- ordered In0.75Ga0.25Te (R3m, rhombohedral): rVV10 GH 12.73 GPa, polycrystalline Young's modulus (Hill) 32.55 GPa, elastic stiffness coefficient c11 51.89 GPa, elastic stiffness coefficient c12 16.84 GPa, elastic stiffness coefficient c13 13.53 GPa, elastic stiffness coefficient c33 34.00 GPa
- Cs2CaCdBi2 (P-4m2, tetragonal): PET-OMAD-S (machine-learned potential) GH 9.21 GPa, polycrystalline Young's modulus (Hill) 23.07 GPa, elastic stiffness coefficient c11 31.99 GPa, elastic stiffness coefficient c12 7.41 GPa, elastic stiffness coefficient c13 10.09 GPa, elastic stiffness coefficient c33 22.16 GPa